Simulation summary

Li2CuAt3 [Cc]
functional: r²SCAN+rVV10
mean Bader effective charge QB of Li: 0.88 e
mean Bader effective charge QB of Cu: 0.29 e
mean Bader effective charge QB of At: -0.69 e

Cs2ZnCoO4 [Fddd]
functional: r²SCAN+U
me*[001]: 17 m₀
electron effective mass me* along the a direction: 25 m₀

Li2OsO4 [P-1]
functional: DFT (r2SCAN)
modulus of the Os atomic spin moment with SO coupling: 0.65 μB

NaCuI2Br6 [P-1]
functional: r²SCAN+rVV10
n-type DOS effective mass: 5.7 m₀
NC (300 K): 3.4e+20 cm⁻³
energy offset of the second conduction band from the first: 2.18 eV
mh*: 1.6 m₀
density of states effective mass of holes: 2.9 m₀
effective density of states in the valence band at 300 K: 1.3e+20 cm⁻³

BaAsS3 [P2_1/c]
functional: r²SCAN+rVV10
distance between the nearest arsenic and sulfur atoms: 2.14 Å
distance between the nearest barium and sulfur atoms: 3.21 Å

La2NiRh3Ge4 [P-4m2]
functional: DFT (r2SCAN)
average volume per atom: 18.4 Å^3/atom

La6Ir2PtN [P2_1/c]
functional: DFT (r2SCAN)
(ρλ)_max (worst transport axis): 38.5 ×10⁻¹⁶ Ω m²

LaVSe3 [Pnma]
functional: DFT (r2SCAN)
Se 4p-band center vs. VBM (occupied states): -3.02 eV